Simulation summary

crystal; space group; case; theory; remark; result; observed
La2InTe; Cmcm; -; r²SCAN+rVV10, quasi-harmonic to first order; -; "r2SCAN average linear TEC in the range 300–1000 K 11.1 ppm/K; isochoric temperature derivative of pressure at 300 K from r2SCAN 1.77 MPa/K; average Grüneisen parameter at 300 K from dispersion-corrected r2SCAN 1.434; α_V/3 at 300 K (r2SCAN) 10.8 ppm/K"; -
CaRhBi; Pnma; -; r²SCAN+rVV10; -; ΔE_f -0.65 eV/atom; -
monoclinic CuBeGaSe3; Cm; -; HSE06 hybrid DFT; -; "κ_L along the highest-κ_L direction (BTE, HSE06, 300 K) 10.94 W/mK; κ_L enhancement of the isotopically pure crystal over natural abundance at 300 K in HSE06 1.7 %"; -
orthorhombic GdRhIn2; Cmcm; -; r²SCAN, with independent particles; -; "imaginary refractive index k of the film at 248 nm 2.21; film refractive index at 248 nm 1.78"; -
AgZn2InS4; Pmn21; temperature: 900, bands: hse06, carriers: holes, doping: 19; AMSET without the carriers' screening of phonons (r²SCAN's bands fitted to HSE06's, with spin-orbit coupling); -; "AMSET thermopower at 900 K for 10¹⁹ cm⁻³ hole doping 518 μV/K; maximum p-type power factor at 900 K from AMSET 7.7 μW/(cm K²); p-type PF_max (AMSET, best axis, 900 K) 9.4 μW/(cm K²); p-type power factor anisotropy at 900 K (AMSET, best-axis peak over worst-axis value at the same doping) 1.6; maximum p-type thermoelectric figure of merit at 900 K (assumed κ_L) 0.52"; -
RbAuO2; Cmcm; -; r2SCAN meta-GGA; -; "calculated density 6.02 g/cm3; signed distance to the hull of all other phases (positive above) -114 meV/atom; cohesive energy of the solid 3.32 eV/atom"; density = 6.2 g/cm³ (KCuO2 type, X-ray diffraction)
chalcopyrite MgSiAs2; I-42d; -; r²SCAN+rVV10; -; "calculated density 3.62 g/cm3; signed distance to the hull of all other phases (positive above) -21 meV/atom; cohesive energy of the solid 3.60 eV/atom"; -
monoclinic GeTeS; P2_1/c; -; r²SCAN+rVV10; -; "shear modulus G 11 GPa; elastic modulus 28 GPa"; -
orthorhombic Li2SnSeS2; Cmc2_1; -; HSE06+D3; -; mean atomic volume 21.9 Å³/atom; -
orthorhombic Cr3Ir7; Amm2; -; r2SCAN meta-GGA; -; net spin moment 0.00 μB/atom; -
tetragonal CaCu4P2; P4_2/mnm; (111)-oriented surface; r2SCAN meta-GGA; -; E_vac − E_F 3.51 eV; -
tetragonal CdZn4Se5; I-4; temperature: 900, bands: hse06, carriers: electrons, doping: 19; perturbation theory (r²SCAN); -; electronic relative permittivity ε_el provided to AMSET 6.5; -
ZnBe3Te4; I-42m; temperature: 300, mass of: Zn, mass: 9.0; Boltzmann equation in the hybrid HSE06, with Zn's mass set to 9; -; "coherence fraction κ_C/κ_L at 300 K (HSE06 phonon BTE, one element's mass changed) 0.31 %; 4ph share of the total scattering rate of heat-carrying phonons at 300 K (HSE06 phonon BTE, mass substitution on one element) 9.5 %; Λ_50% of κ_L accumulation (300 K, BTE, HSE06, one element's mass changed) 140.3 nm; lattice thermal conductivity along the a axis at 300 K from the Boltzmann transport equation using HSE06, with the mass of one element altered 42.32 W/mK; HSE06 phonon thermal conductivity in the b direction at 300 K from Boltzmann transport theory with one element's mass artificially altered 42.32 W/mK; lattice thermal conductivity along the c axis at 300 K (BTE, HSE06) with the atomic mass of one element altered 39.37 W/mK"; -
ilmenite-type MgGeO3; R-3; (10-14)-oriented surface; r2SCAN meta-GGA; -; surface formation energy 1.39 J/m^2; -
monoclinic Zn3Te2Se; Cc; -; r²SCAN with independent particles and G0W0's gap; -; maximum theoretical power conversion efficiency (PCE) of a solar absorber layer 100 nm thick 6.4 %; -
tetragonal FeIrO4; I4_1md; -; Boltzmann equation in r²SCAN+U; without scattering by electrons or spins; "lattice thermal conductivity anisotropy κ_max/κ_min at 300 K (r2SCAN+U, BTE) 1.07; lattice thermal conductivity along the least conductive direction at 300 K (BTE, r2SCAN+U) 17.60 W/mK; isotropically averaged lattice contribution to the thermal conductivity at 300 K (DFT+U, r2SCAN functional) 18.47 W/mK"; -
tetragonal BiFeO4; I4_1md; double counting: following, bands: pbesol, kelvin: 600, wavelength: 633; PBEsol+DMFT at 600 K with a U on the anions, paramagnetic, from the conductivity under 0.5 eV; as a metal, which may be false; DMFT plasma frequency from the optical conductivity below 0.5 eV 0.72 eV; -
orthorhombic YNi3Si2; Imma; -; r2SCAN meta-GGA; -; net spin moment 0.00 μB/atom; -
HgIn2S4; Fd-3m; -; r²SCAN+rVV10; -; κ_L along the highest-κ direction at 300 K (r2SCAN, BTE) 1.70 W/mK; -
triclinic Lu3CuO6; P-1; -; r²SCAN+U; -; "ε_inf 6.07; min ω_opt(Γ) 82 cm^-1; ω_max(Γ) with LO–TO splitting 657 cm^-1; lowest IR-active phonon frequency 82 cm^-1; zero-frequency birefringence 1.169"; -
hexagonal CaRh6B4; P6/mmm; -; r2SCAN meta-GGA; -; mean atomic volume 13.8 Å³/atom; -
rhombohedral Lu2(CN2)3; R-3c; -; HSE06 hybrid DFT; -; "calculated min. direct gap 5.53 eV; calculated band gap including spin-orbit coupling 5.42 eV; calculated density 4.60 g/cm3; signed distance to the hull of all other phases (positive above) -133 meV/atom"; -
orthorhombic Sc3Ni2Zn9; Immm; -; r2SCAN meta-GGA; -; ΔE_f -0.33 eV/atom; -
monoclinic Sc8CoCu2; C2/m; (11-1)-oriented surface; r2SCAN meta-GGA; -; E_vac − E_F 3.01 eV; -